Calculated properties

r²SCAN+rVV10 predicts that La$_2$SbTe in R$\bar{3}$m, #166 has a bulk modulus B of 59 GPa.
r²SCAN+rVV10 gives KCeAgS3 in Cmcm a bulk modulus B of 35 GPa.
r²SCAN+U gives Mn4O7 in P-1 a bulk modulus B of 177 GPa.
DFT (r2SCAN) predicts that tantalum oxide phosphate (TaO(PO$_4$)) in Pnma, #62 has a bulk modulus B of 162 GPa.
r²SCAN+U predicts that AlMoO3 in P21/m has a bulk modulus B of 126 GPa.
r²SCAN+rVV10 gives MgScInTe$_3$ in Cmcm, #63 a bulk modulus B of 29 GPa.
DFT (r2SCAN) gives Mn2Pd9Te in P4/mmm a bulk modulus B of 156 GPa.
r²SCAN+rVV10 predicts that C7H8N6O2S in P-1 has a bulk modulus B of 17 GPa.